First-principles data

Task: estimate the r2SCAN+rVV10 result for a shorted capacitor of wurtzite Al0.86B0.14N (0001) between N-ended NbN(111) electrodes (8 cation planes thick, ordered alloy with zigzag chains of the rarer cation, rock-salt NbN strained to fit the film, single domain) (remark: not checked against measurements; an electrode reconstructed; an interface reacted).
Answer: out-of-plane zero-field polarization of the structure in the film's middle (counted from the layered hexagonal structure) 135.9 μC/cm², electric displacement field in the film's middle 133.6 μC/cm² and out-of-plane strain in the film's middle (relative to the bulk at the same in-plane lattice) 0.1 %

Task: estimate the r2SCAN+rVV10 result for tetragonal (P4mm) PbTiO$_3$(001) sandwiched between short-circuited Pt(001) electrodes (17 cation planes thick, ending in PbO, fcc Pt strained to fit the film, abrupt single-domain model, with Ba in place of all the outermost cations at its top interface, polarized away from the top interface) (remark: not checked against measurements).
Answer: out-of-plane zero-field polarization of the structure in the film's middle 85.2 μC/cm², electric displacement field in the film's middle 84.1 μC/cm², out-of-plane strain in the film's middle (relative to the bulk at the same in-plane lattice) -0.7 % and mean out-of-plane polar cation-anion offset in the bulk 0.41 Å

Task: estimate the r2SCAN+rVV10 result for a Pca2_1 Hf$_{0.5}$Zr$_{0.5}$O$_2$(111) ferroelectric capacitor with Pt(111) electrodes under short-circuit boundary conditions (10 cation planes thick, ordered alloy, fcc Pt strained to fit the film, abrupt single-domain model, polarization counted from cubic fluorite) (remark: not checked against measurements; an electrode reconstructed).
Answer: out-of-plane zero-field polarization of the structure in the film's middle (counted from cubic fluorite) 31.9 μC/cm², electric displacement field in the film's middle 31.8 μC/cm² and out-of-plane strain in the film's middle (relative to the bulk at the same in-plane lattice) 0.0 %

Q: What does r2SCAN+rVV10 give for an MFM capacitor at V = 0 (film: Pca21 ZrO$_2$ (001), both electrodes: Mo (110)) (8 cation planes thick, bcc Mo strained to fit the film, abrupt single-domain model, polarization counted from cubic fluorite, with 1/2 O removed and 1/2 F added for each outermost cation at its top interface, polarized toward the top interface) (remark: not checked against measurements)?
A: The out-of-plane zero-field polarization of the structure in the film's middle (counted from cubic fluorite) is 56.2 μC/cm², the electric displacement field in the film's middle is 56.6 μC/cm², the out-of-plane strain in the film's middle (relative to the bulk at the same in-plane lattice) is -0.2 % and the mean out-of-plane polar cation-anion offset in the bulk is 0.29 Å.